Calculated properties

Task: estimate the r²SCAN+SOC result for the (11-20) surface of indium tin antimonide (InSnSb) in P3m1 (10.7 Å film) (remark: doubtful: it includes the strain energy of another functional's geometry).
Answer: γ_surf 0.40 J m-2

Q: What does DFT-LDA give for a tellurium-on-selenium substitution (Te_Se) in Y4CuSeS2 in P2/m (1 in 4) (remark: doubtful: it includes the strain energy of another functional's geometry)?
A: The substitution energy E_sub is 1.38 eV.

Q: What does DFT (PBEsol) give for a neutral vacancy on the cobalt sublattice (V_Co) in francium cobalt fluoride (FrCoF3) in P63/mmc (30-atom cell)?
A: The electronic density of states near the Fermi level (within about 0.4 eV) is 0.564 states/eV per atom, the spin polarization near EF is -99.91 %, the total spin moment ms of the cell is 17 μ_B and the maximum atom-resolved spin moment is 2.854 μ_B.

Q: What does r2SCAN meta-GGA give for the (110) surface of Hf5Fe4Pd intermetallic in P4/mmm (8.7 Å film)?
A: The electronic density of states near the Fermi level (within about 0.2 eV) is 0.778 states/eV per atom.